{"formula": "monoclinic Li4SnPbS4Se2", "sg": "Cm, No. 8", "xc": "TM", "harmonic average of the effective mass of holes over crystal directions [m_e]": 0.867}
{"formula": "triclinic Ag2B2TeSe3", "sg": "P1, No. 1", "xc": "r2SCAN", "harmonic average of the effective mass of holes over crystal directions [m_e]": 0.326, "median of the optical transition energies [eV]": 4.793}
{"formula": "γ-PdCl2", "case": "free-standing 2D crystal, 4-layer", "xc": "rev-vdW-DF2", "harmonic average of the effective mass of holes over crystal directions [m_e]": 1.424}
{"formula": "orthorhombic Ba2PdTe", "sg": "Imma, No. 74", "xc": "r2SCAN", "harmonic average of the effective mass of holes over crystal directions [m_e]": 0.408}
{"formula": "tetragonal Cs2SnBr4I2", "sg": "I4/mmm, No. 139", "xc": "rSCAN", "remark": "doubtful", "harmonic average of the effective mass of holes over crystal directions [m_e]": 1.128}
{"formula": "monoclinic Y2O3", "sg": "C2/m, No. 12", "xc": "LDA", "harmonic average of the effective mass of holes over crystal directions [m_e]": 0.872}
{"formula": "monoclinic Li3SbO4", "sg": "P2/c, No. 13", "xc": "LAK", "remark": "doubtful", "harmonic average of the effective mass of holes over crystal directions [m_e]": 2.036}
{"formula": "trigonal Sn2GeSe3", "sg": "P3m1, No. 156", "xc": "EV93", "harmonic average of the effective mass of holes over crystal directions [m_e]": 0.227}